Simulation summary

r2SCAN+rVV10 gives a perovskite cell of 8 SrTiO3 units with co-substitution of 1 Sr by Ba and 1 Ti by Zr (one quasi-random cell, stress-free, space group R3) (remark: not checked against measurements) a Ba-site ECoN of 11.6, a maximum barium offset with respect to its site in the ideal structure of 0.09 angstrom, an average Ti–ligand bond length of 1.949 angstrom, a min. Ti bond length of 1.868 angstrom, a Ti-site ECoN of 5.7 and a maximum titanium offset with respect to its site in the ideal structure of 0.15 angstrom.
r2SCAN+rVV10 gives Ba- and Ta-codoped o-Hf0.5Zr0.5O2 (Pca2₁), Ba at 3.12% and Ta at 6.25% of the cation sublattice (stress-free, Zr15Hf14Ta2BaO64 SQS supercell, one configuration) an effective coordination of Ba atoms of 7.0, a mean bond distance of Ba to its bonded neighbours of 2.490 angstrom, an effective coordination of O atoms of 3.3 and a mean bond distance of O to its bonded neighbours of 2.132 angstrom.
r2SCAN+rVV10 predicts that a perovskite cell of 8 BaTiO3 units with co-substitution of 2 Ba by La and 2 Ti by Ga (stress-free monoclinic Cm structure, one SQS configuration) (remark: not checked against measurements) has a Ba-site ECoN of 11.9, a maximum barium offset with respect to its site in the ideal structure of 0.06 angstrom, an average Ti–ligand bond length of 1.960 angstrom, a min. Ti bond length of 1.878 angstrom, a Ti-site ECoN of 5.7 and a maximum titanium offset with respect to its site in the ideal structure of 0.14 angstrom.